First-principles data

Within HSE06 hybrid DFT, B substitutional at the S site of freestanding single-layer 1T-HfS2 (remark: such sites, shapes and spins missed their lab check) is found to have a total spin magnetization for charge state +2 of 1 Bohr magnetons, a nearest-neighbour B–S distance in charge state +2 of 1.89 Å, a B Bader charge, charge state +2 of 0.07 e, a total spin magnetization for charge state +1 of 0.0 Bohr magnetons, a nearest-neighbour B–S distance in charge state +1 of 1.94 Å and a B Bader charge, charge state +1 of -0.27 e.
A nickel-for-magnesium substitution in periclase (MgO) (charge +2, no free-carrier scattering, 1e20 defects/cm³) was studied in PBEsol (partly with r2SCAN force constants) + T-matrix and Boltzmann transport (remark: the same calculation in r2SCAN missed its lab check on dopants that give free carriers; the defect's scattering is probably a little low), where its average phonon-defect scattering rate at 2 THz due to force-constant changes only equals 0.091 ns⁻¹, its average phonon-defect scattering rate at 3 THz due to force-constant changes only equals 0.42 ns⁻¹, its average phonon-defect scattering rate at 4 THz due to force-constant changes only equals 1.7 ns⁻¹, its average phonon-defect scattering rate at 6 THz due to force-constant changes only equals 28 ns⁻¹, its average phonon-defect scattering rate at 8 THz due to force-constant changes only equals 86 ns⁻¹ and its average phonon-defect scattering rate at 12 THz due to force-constant changes only equals 150 ns⁻¹.
the MoCl5* + SiI3* → MoCl4* + SiClI3* step on the (110) surface of Mo3Si with Si termination was studied in rev-vdW-DF2 (remark: this method missed its lab check), where its activation barrier from reactants adsorbed at infinite separation equals 0.77 eV.
Within r2SCAN ΔSCF on HSE06 geometries, a Si atom (bonded to 4 O at 1.61 to 1.64 Å; 5.7 Å into the amorphous SiO2 from the interface) in a stack of layer of (001)-oriented m-HfO2 with an amorphous SiO2 underlayer (remark: atoms' shifts narrowly missed their lab check; one small model of the interface; the frozen core made Si's shifts 12% too large in test molecules) is found to have a ΔEB(Si 2p) referenced to the average line position inside the a-SiO2 layer of 0.20 eV.
Within vdW-DF2, adsorbed WF6 on clean CoSi2(111) with a Si–Co–Si triple layer as the outermost layer (coverage 0.91 per nm², intact) (remark: not checked against measurements; at best metastable, as a reacted form is lower in r2SCAN+rVV10) is found to have an adsorption energy, defined as E(adsorbate/surface) − E(surface) − E(free adsorbate) of -0.37 eV.
Within HSE06 on r2SCAN+rVV10 geometries, silicon-doped Hf0.5Zr0.5O2 in the polar Pca2_1 phase, Si on 3.12% of cation sites (stress-free, one quasi-random Zr16Hf15SiO64 cell, uniform polarization reversal with oxygen crossing the cation planes, through Pbcm) is found to have a theoretical E_gap (at the transition state) of 5.61 eV.
One impact of a neutral 25 eV Ar atom on Si(100)-(2×1) with Cl-saturated dimers (1 Cl on each dimer Si) (incident along the normal, on a line that passes 0.51 Å from Cl 1.9 Å above the top and 0.27 Å from Si at the top, slab at 0 K, depths below the host's highest atom, negative above it) was studied in r2SCAN molecular dynamics (remark: one trajectory, not a mean), where its lattice kinetic energy of the slab at time 45.9 fs equals 18.95 eV, its lattice kinetic energy of the slab at time 63.7 fs equals 15.32 eV, its lattice kinetic energy of the slab at time 87.9 fs equals 11.37 eV, its lattice kinetic energy of the slab at time 116 fs equals 8.58 eV, its lattice kinetic energy of the slab at time 200 fs equals 8.04 eV and its lattice kinetic energy of the slab at time 242 fs equals 8.29 eV.
Within LAK on r2SCAN geometries, an O atom (bonded to 5 Zn; 3.56 Å from the defect) at interstitial H (charge +1; as a hydroxyl; nearest metals Zn at 2.4 Å, Zn at 2.5 Å, Zn at 2.5 Å, Zn at 2.6 Å and Zn at 2.7 Å) in amorphous In-Zn oxide (In:Zn = 1:5) (remark: such values missed their lab check; a learned potential made the glass; includes a lasting rearrangement of the glass) is found to have a ¹⁷O quadrupole coupling C_Q (eQV_zz/h) of 1.37 MHz.
CaPtSn (space group No. 62) (r2SCAN structure, axes b < a < c) was studied in r2SCAN + SOC, where its G/A (ballistic) across (001) equals 0.336 ×10¹⁵ S/m², its G/A (ballistic) across (100) equals 0.255 ×10¹⁵ S/m², its G/A (ballistic) across (010) equals 0.412 ×10¹⁵ S/m², its G/A (ballistic) across (110) equals 0.378 ×10¹⁵ S/m², its G/A (ballistic) across (101) equals 0.319 ×10¹⁵ S/m² and its G/A (ballistic) across (011) equals 0.412 ×10¹⁵ S/m².
NiPdP (space group No. 189) (r2SCAN structure) was studied in DFT (PBEsol), where its G/A (ballistic) across (0001) equals 0.656 ×10¹⁵ S/m², its G/A (ballistic) across (10-10) equals 0.607 ×10¹⁵ S/m², its G/A (ballistic) across (11-20) equals 0.626 ×10¹⁵ S/m² and its G/A (ballistic) across (10-11) equals 0.624 ×10¹⁵ S/m².
oxygen vacancy, low-density amorphous InGaZnO4, 5.24 g/cc (mean over O sites bonded to 1 Ga + 3 Zn) was studied in r2SCAN meta-GGA (remark: a learned potential made the glass; not checked against measurements), where its site energy relative to the O-site mean in charge state +2 equals 0.08 eV.
Within binary-encounter-Bethe (BEB) theory on Hartree-Fock orbitals with an ωB97M-V threshold, gaseous Ru(chd) (name: (1,3-cyclohexadiene)ruthenium) (remark: not checked against measurements; Hartree-Fock's electronic state may differ from DFT's) is found to have an electron-impact ionisation rate coefficient for Maxwellian electrons at kT = 2 eV of 2e-15 m³/s, an electron-impact ionisation rate coefficient for Maxwellian electrons at kT = 3 eV of 1e-14 m³/s, an electron-impact ionisation rate coefficient for Maxwellian electrons at kT = 5 eV of 4.5e-14 m³/s and an electron-impact ionisation rate coefficient for Maxwellian electrons at kT = 10 eV of 1.9e-13 m³/s.
Within r2SCAN+rVV10, a surface Cu atom (bonded to 9 Cu, and to O of the adsorbate; 0.1 Å above the adsorbate-free surface's top heavy atom) beside intact adsorbed ethylene glycol on Cu(111) (clean surface) (coverage 1.14 per nm²) is found to have a shortest Cu–Cu bond length of 2.54 Å, a longest Cu-Cu bond distance of 2.57 Å and a length of the Cu-O bond to the adsorbed species of 2.14 Å.
Within HSE06 on r2SCAN geometries, an In atom (bonded to 5 O; 3.12 Å from the defect) at interstitial H (charge -1; as H on metal; nearest metals Ga at 1.9 Å, In at 2.0 Å, Zn at 2.5 Å, In at 3.0 Å and In at 3.1 Å) in amorphous 2:1:1 indium-gallium-zinc oxide (remark: such values missed their lab check, which had only other elements; a learned potential made the glass; usually not the lowest form at this charge) is found to have a ¹¹⁵In NQCC (C_Q) of 189 MHz.
one V atom on free-standing monolayer 1H-MoS2 with a 21.8° tilt boundary of pentagons and heptagons, with S-S bonds was studied in rev-vdW-DF2 on r2SCAN+rVV10 geometries (remark: not checked against measurements; a trap on the path costs more to leave; leaving the opening costs more; this method shows no barrier at that structure), where its permeation barrier across the sheet, referenced to the landing site equals -0.05 eV.
the gas-phase reaction Li(OiPr) → Li(OH) + propene was studied in CCSD(T)//PBE0-D3(BJ) (remark: not checked against measurements), where its heat of reaction at 298 K (ΔH, negative if exothermic) equals 59.8 kJ/mol.
An O atom (in C8H21HfN2O; bonded to H and Hf; accepting an H bond from O) of the adsorbed product of the step O-Hf(NEt2)3* + H2O → O-Hf(NEt2)2(OH)* + HNEt2 (earlier: Hf(NEt2)4 binds at O-H and loses NEt2 as HNEt2) on α-cristobalite SiO2(101) with 4.9 single silanols per nm² (coverage 0.61 per nm²) was studied in HSE06 ΔSCF on r2SCAN+rVV10 geometries (remark: not checked against measurements; the product may have lower forms), where its ΔBE(O 1s) vs. gas-phase H2O (reference O bonded to 2 H) equals -2.86 eV.
The reaction [C2H5O]* + HfCl4 → Cl* + [C2H5O]HfCl3 at a full inhibitor layer of ethanol (bound by EtOH → C2H5O* + ½ H2; 5.7 per nm²) on bare Ru(0001) slab (1.57 nm² cell) was studied in r2SCAN+rVV10 (remark: not checked against measurements; the separated products may be too high), where its overall reaction energy, separated reactants to separated products equals -0.03 eV.
Within PBE0-D3(BJ)//ωB97X-D3(BJ), the electron-induced ion-pair dissociation of gaseous Ir(SiH3)(CO) into CO⁺ and Ir(SiH3)⁻ (remark: not checked against measurements) is found to have a thermochemical threshold Eth(0 K) of 14.79 eV.
Within rev-vdW-DF2, Mo(PF2)(PF3)3 on Mo(110) is found to have a total net Bader charge summed over the adsorbate atoms of -1.19 e, a work function change upon adsorption at one adsorbate per 1.75 nm² of 0.52 eV and an upper end of the adsorbate's harmonic vibrational spectrum of 837 cm^-1.
the Nb(CH3)3Cl2* + SiCl3* → Nb(CH3)3Cl* + SiCl4* step on the (10-12) surface of NbSi2 with Si termination was studied in rev-vdW-DF2 (remark: this method missed its lab check; the surface itself rearranges; only an estimate, as no saddle converged), where its activation barrier from reactants adsorbed at infinite separation equals 1.51 eV.
The reaction N-AlMeCl* + NH2 → N-AlCl(CH2)* + NH3 (hydrogen abstraction by a radical; following N-H* + AlMe2Cl → N-AlMeCl* + CH4; the grafted Al is bonded to one N and one NH2 of the surface) on NH2/H-terminated AlN(10-10) (one NH2 per surface Al, one H per surface N) (0.93 nm² cell) was studied in r2SCAN+rVV10, where its TS bond length of the new N-H bond equals 1.36 Å, its saddle-point distance R(C···H) of the bond broken in the reaction equals 1.25 Å and its lower limit of the transition-state imaginary vibrational frequency equals 1119 cm^-1.
the aqueous equilibrium [Ge(C6H5O7)(OH)2(H2O)]⁻ ⇌ [Ge(C6H4O7)(OH)2(H2O)]²⁻ + H⁺ (ligand, in any protonation state: citrate) was studied in ωB97M-V/SMD//B3LYP-D4 with no outer waters and a literature proton hydration energy (remark: this method missed its lab check; the method's mean absolute error on like measurements is 4.1 log units), where its −log₁₀ Ka (T = 25 °C) equals 4.8 and its standard-state reaction Gibbs free energy (25 °C) equals 27.6 kJ/mol.
Within PBE0-D3(BJ)/SMD//B3LYP-D4, Si-N bond breaking in silicon nitride (modeled by the cluster Si(OH)3-NH2) by H2O with assistance from F⁻ in aqueous solution (3 further explicit waters, etchant at 1 mol/L, an alternative to the lowest path found, associative path) (remark: this method missed its lab check; ωB97M-V's Si-N barriers are far below those from measured etch rates) is found to have an activation free energy at 25 °C (largest rise from the reactants or any earlier minimum) of 50.6 kJ/mol.
the (110) generalized stacking fault at u = 0.5b (b = 1/2[1-11]) in a bcc W0.75V0.25 random solid solution (without segregation) was studied in PBEsol on r2SCAN geometries (remark: not checked against measurements), where its E_GSF equals 1806 mJ/m².
Within ωB97M-V/C-PCM//B3LYP-D4, the aqueous cleavage of the Si-Si bond of SiH3-SiH3 (a cluster model of silicon) by HO2⁻ (keeping its O-O bond) (3 further explicit waters, etchant at 1 mol/L, associative path) (remark: this method missed its lab check; the change with temperature is unreliable) is found to have a decadic logarithm of the Eyring–Polanyi rate per bond in s⁻¹ at 80 °C with etchant at 1 mol dm⁻³ of 4.4.
Within PBE0-D3(BJ)//ωB97X-D3(BJ) (ωB97X-V for some structures), the encounter complex in the gas-phase addition reaction of WOF4 with BH3 yielding WH(BH2O)F4 (singlet) (remark: not checked against measurements) is found to have a relative enthalpy at 298 K (vs. separated reactants) of -49.5 kJ/mol.
Within G0W0@r2SCAN + r2SCAN relaxation energies, interstitial P in cubic Y2O3 (space group Ia-3) (remark: a lower state may be missing; the host's gap may be too narrow; not converged with the cell's size; not checked against measurements) is found to have a (+1/-1) thermodynamic transition level above the valence band edge of 4.00 eV and a (-1/-3) thermodynamic transition level above the valence band edge of 4.48 eV.
Within B2GP-PLYP-D3(BJ)//ωB97X-D3(BJ), the gas-phase ion-pair dissociation e⁻ + CrS3 → CrS2⁺ (rearranged) + S⁻ + e⁻ (remark: not checked against measurements) is found to have a thermochemical threshold Eth(0 K) of 7.85 eV.
Within DD-r2SCAN, Sn_i diffusion in monoclinic ZrO2 (space group No. 14) (path: the lowest for long-range travel along one line, charge +4) (remark: not checked against measurements) is found to have a migration barrier Em of 2.41 eV, a migration volume (positive if pressure raises the barrier) of 6.9 Å³, a dE_m/dε for in-plane biaxial strain, (001) plane (ε > 0 in tension) of -74 meV/% and a dE_m/dε (uniaxial stress ∥ [100], tensile ε > 0) of -81 meV/%.
Within HSE06 ΔSCF on r2SCAN geometries, a defect pair of the fluorine interstitial and the fluorine interstitial in 4H-SiC (4H polytype, charge 0, atom: F with 1 C at 1.57 Å and 1 Si at 1.67 Å, part of the defect) (remark: such values missed their lab check, which had only other elements) is found to have a F 1s binding energy minus that of fluorine substituting for carbon in charge state +1 of -0.09 eV.
Within scalar-relativistic r2SCAN, the isolated neutral Mn–Tc diatomic system (lowest electronic state found, spin-unrestricted) is found to have a net number of unpaired spins at a separation of 1.2 Å of 2, a net number of unpaired spins at a separation of 1.3 Å of 2, a net number of unpaired spins at a separation of 1.4 Å of 2, a net number of unpaired spins at a separation of 1.5 Å of 2 and a net number of unpaired spins at a separation of 1.6 Å of 2.